{"formula": "hexagonal Y2CuAs2", "sg": "P63/mmc, #194", "case": "(11-20) face, 6.1 Å film", "xc": "LDA", "work function [eV]": 3.79}
{"formula": "tetragonal InAl8", "sg": "I4/mmm, #139", "case": "(001) face, 4.0 Å film", "xc": "r2SCAN+SOC", "work function [eV]": 4.47}
{"formula": "Nb2WMo6", "sg": "C2/m", "case": "(100) surface, 12.1 Å film", "xc": "HSEsol", "work function [eV]": 3.94}
{"formula": "tetragonal V2MoAu", "sg": "P4/nmm, #129", "case": "(101) face, 9.0 Å film", "xc": "r²SCAN", "work function [eV]": 4.17}
{"formula": "monoclinic PtNi3Si4", "sg": "P21/m, #11", "case": "(010) face, 3.4 Å film", "xc": "HSE", "work function [eV]": 4.97}
{"formula": "tetragonal Mn2FeAl3", "sg": "P4/mmm, #123", "case": "(101) face, 10.8 Å film", "xc": "GGA-PBEsol", "work function [eV]": 4.19}
{"formula": "tetragonal AgSn4Se5", "sg": "I4/m, #87", "case": "(110) face, 6.5 Å film", "xc": "r²SCAN", "work function [eV]": 4.50}
{"formula": "Pd3Sb2", "sg": "Ibam", "case": "(010) surface, 10.9 Å film", "xc": "r2SCAN+rVV10", "work function [eV]": 4.64}
{"formula": "Y3Au2Zn", "case": "thin (110)-oriented layer, about 13 Å thick", "xc": "HISS", "work function [eV]": 3.50}
{"formula": "Ta5S8", "case": "ultrathin sheet", "xc": "vdW-DF-cx", "work function [eV]": 5.93}
{"formula": "ScPd5Ag2", "case": "thin (100)-oriented layer, about 8 Å thick ({110} on the underlying tetragonal axes), with Cu for the outermost Ag", "xc": "r²SCAN", "work function [eV]": 4.55}
{"formula": "cubic GaAlGe", "sg": "F-43m, #216", "case": "(110) face, 8.8 Å film", "xc": "GGA-PBEsol", "remark": "doubtful", "work function [eV]": 4.40}
{"formula": "tetragonal SrIn8", "sg": "I4/mmm, #139", "case": "(100) face, 14.7 Å film", "xc": "BEEF-vdW", "work function [eV]": 3.96}
{"formula": "orthorhombic La5Ga2", "sg": "Ibam, #72", "case": "(110) face, 14.0 Å film", "xc": "r2SCAN+SOC", "work function [eV]": 2.90}
{"formula": "orthorhombic Ca2AlSi", "sg": "Amm2, #38", "case": "(010) face, 6.6 Å film", "xc": "GGA-PBEsol", "work function [eV]": 3.38}
{"formula": "rutile CrO2", "case": "(100) face, 11.0 Å film", "xc": "MS2", "work function [eV]": 6.56}
{"formula": "Pd6InBi2", "case": "thin (10-10)-oriented layer, about 13 Å thick (on the ordered crystal's own axes)", "xc": "HSE", "work function [eV]": 4.34}
{"formula": "PdZrSb2", "case": "thin (100)-oriented layer, about 8 Å thick (on the ordered crystal's own axes)", "xc": "mBEEF", "work function [eV]": 4.50}
{"formula": "AgP2F12", "case": "As at the P position (As_P) in a sheet, 1 in 6", "xc": "MS-PBEl", "work function [eV]": 9.45}
{"formula": "orthorhombic Pu2Pt", "sg": "Pnma, #62", "case": "(001) face, 9.2 Å film", "xc": "optPBE-vdW", "work function [eV]": 3.27}
{"formula": "orthorhombic Ta2WMn", "sg": "Pmma, #51", "case": "(100) face, 8.9 Å film", "xc": "LDA", "work function [eV]": 4.89}
{"formula": "Sr2NbO4", "sg": "I4/mmm", "case": "(100) surface, 4.0 Å film", "xc": "TASK", "remark": "doubtful", "work function [eV]": 2.25}
{"formula": "Au3Zn", "sg": "P-6m2", "case": "(11-20) surface, 8.7 Å film", "xc": "r2SCAN+SOC", "work function [eV]": 4.77}
{"formula": "trigonal PtPd2Te3Se3", "sg": "P3m1, #156", "case": "(11-20) face, 3.9 Å film", "xc": "r²SCAN", "work function [eV]": 4.75}
{"formula": "rhombohedral Ag3Ga2", "sg": "R-3, #148", "case": "(0001) face, 10.7 Å film", "xc": "r2SCAN+SOC", "work function [eV]": 4.01}
{"formula": "monoclinic Zr2TiN2", "sg": "C2/m, #12", "case": "(001) face, 11.3 Å film", "xc": "GGA-PBEsol", "work function [eV]": 3.10}
{"formula": "monoclinic Sc3PdGe3", "sg": "C2/m, #12", "case": "(100) face, 9.5 Å film", "xc": "HISS", "work function [eV]": 3.81}
{"formula": "Ti2RuNi2Al5", "sg": "P4/mmm", "case": "(101) surface, 11.4 Å film", "xc": "GGA-PBEsol", "work function [eV]": 3.96}
{"formula": "cubic NiCuAl2", "sg": "Fm-3m, #225", "case": "(110) face, 10.3 Å film", "xc": "r2SCAN+rVV10", "work function [eV]": 4.80}
{"formula": "V2CSn MAX phase", "case": "(11-20) face, 7.7 Å film", "xc": "GGA-PBEsol", "work function [eV]": 4.10}
{"formula": "orthorhombic Nb3MoCN2", "sg": "Immm, #71", "case": "(010) face, 10.9 Å film", "xc": "r²SCAN", "work function [eV]": 3.45}
{"formula": "Ti2NbGe6", "case": "(001) film, about 14 Å thick ({0001} on the underlying hexagonal axes)", "xc": "optB88-vdW", "work function [eV]": 4.00}